Simulation summary

According to ωB97X-D3(BJ), the product complex of the gas-phase protolysis Ta((CH3)3CN)(N(CH3)2)3 + (CH3)3CNH2 → Ta((CH3)3CNH)((CH3)3CN)(N(CH3)2)2 + HN(CH3)2 (spin multiplicity 1) has a r_H–N (bond formed during the reaction) of 1.02 Å and a Mayer bond order for the hydrogen–nitrogen bond established in the course of the reaction of 0.95.
At the PBEsol level, the band of the symmetric Hf-N stretch of N bonded to two C and Hf (mixed with the rock of CH3 bonded to N; symmetric N-C stretch of CH3 bonded to N; one mode per cell) at the reacting site after the step Hf(NMe2)4 → Hf(NMe2)3* + NMe2* on Ge(100)-p(2×2) (clean, buckled dimers) (1.3 nm² supercell) (remark: another conformer than in r2SCAN+rVV10; the product may have lower forms) shows a mean length of the bonds involved in the stretch of 2.000 Å.
According to HSE06 on r2SCAN geometries, Ge on Si's site at the C core of the Frank partial of vacancy type in SiC [P63mc] (4H polytype, Burgers vector 1/4[0001], line along ⟨11-20⟩, fault plane (0001), lowest core structure found, one defect per 12.3 Å of line) (remark: the same calculation in r2SCAN missed its lab check in Si; the clean core has a lower form, which was corrected for; the core shifts or is rebuilt, so it depends on the defects' spacing) has a segregation energy to the dislocation with E_F at VBM + 0.74 eV, sign chosen so that positive means attraction of 0.83 eV and a segregation energy to the dislocation with E_F at VBM + 2.27 eV, sign chosen so that positive means attraction of 0.33 eV.
According to r2SCAN+rVV10, a free-standing Hf₀.₅Zr₀.₅O₂ slab (parent phase: antipolar orthorhombic Pbca, orientation: (201), cation layers: 12) (clean slab, Hf and Zr on alternating planes, indexed to a 10.0 × 5.2 × 5.1 Å bulk cell) (remark: this method missed its lab check) has a deviation of the cation interplanar spacing d_1,2 from its bulk value (planes indexed from the surface, averaged over the two film surfaces) of -5.3 %, a deviation of the cation interplanar spacing d_2,3 from its bulk value (planes indexed from the surface, averaged over the two film surfaces) of -0.4 %, a deviation of the cation interplanar spacing d_3,4 from its bulk value (planes indexed from the surface, averaged over the two film surfaces) of 0.7 %, a deviation of the cation interplanar spacing d_4,5 from its bulk value (planes indexed from the surface, averaged over the two film surfaces) of -0.6 %, a deviation of the cation interplanar spacing d_5,6 from its bulk value (planes indexed from the surface, averaged over the two film surfaces) of -0.2 % and a deviation of the cation interplanar spacing d_6,7 from its bulk value (planes indexed from the surface, averaged over the two film surfaces) of 0.1 %.